{"formula": "Sr2NbTiO6", "sg": "P4/mmm", "case": "+6.75% shear strain between [110] and [001]", "xc": "LDA", "mean distance to the closest neighbouring atom [Å]": 2.095, "distance from oxygen to the closest atom in its first coordination shell [Å]": 1.947, "maximum distance from O to its first-shell neighbors [Å]": 1.981}
{"formula": "Cs2Pb2Br5I", "sg": "No. 65", "case": "+1.6% (010) biaxial strain, out-of-plane dimension fixed", "xc": "PBEsol", "elastic strain energy [meV per atom]": 3.241, "average in-plane stress (σ_xx + σ_yy)/2 (tensile > 0) [GPa]": 0.778}
{"formula": "VW3MoC4N", "sg": "No. 8", "case": "uniaxial strain ∥ [100]: +2.25%", "xc": "MACE-MPA-0 (machine-learned potential)", "elastic strain energy [meV per atom]": 7.991, "uniaxial normal stress (compression negative) [GPa]": 11.27}
{"formula": "Ge3Si", "sg": "No. 8", "xc": "PET-OMat-S (machine-learned potential)", "VRH shear modulus G [GPa]": 47.60, "Hill Young's modulus E_H [GPa]": 114.2, "Poisson's ratio (Voigt–Reuss–Hill average)": 0.200, "Vickers hardness H_V from an empirical formula [GPa]": 7.188, "longitudinal wave velocity of the polycrystalline aggregate [km/s]": 5.331, "transverse sound velocity v_t of the polycrystalline aggregate [km/s]": 3.266}
{"formula": "InGaS2", "sg": "No. 187", "xc": "PBE+D3", "hole effective mass (harmonic mean over directions) [m₀]": 0.331}
{"formula": "TiSn2S2Se4", "sg": "No. 156", "case": "uniaxial strain ∥ [11-20]: -1%", "xc": "HSEsol", "remark": "doubtful: the step to a band edge, which was taken from another method's bands, may not hold here", "calculated E_g [eV]": 0.4}
{"formula": "AgSbTe2", "sg": "P42/mmc", "xc": "r2SCAN+rVV10", "average DOS within approximately ±0.4 eV of the Fermi level [states/eV per atom]": 0.430}
{"formula": "YSc3AlN5", "sg": "No. 160", "xc": "MACE-MPA-0+D3(BJ) (machine-learned potential)", "B_0 [GPa]": 205}
{"formula": "orthorhombic BaBr2", "sg": "Pnma", "case": "at 4 GPa", "xc": "PBEsol", "remark": "without LO-TO splitting", "top zone-centre optical mode [cm-1]": 163}
{"formula": "Sn2SeS", "case": "nanosheet", "xc": "rev-vdW-DF2", "remark": "doubtful: it includes the strain energy of another functional's geometry", "enthalpy of formation [eV atom⁻¹]": -0.4}
{"formula": "TaZrC", "sg": "No. 156", "xc": "PBEsol", "enthalpy of formation [eV atom⁻¹]": -0.6}
{"formula": "rock-salt ScSb", "sg": "No. 225", "case": "uniaxial strain ∥ [001]: +1%", "xc": "SevenNet-0 (machine-learned potential)", "remark": "without LO-TO splitting", "top zone-centre optical mode [cm-1]": 137}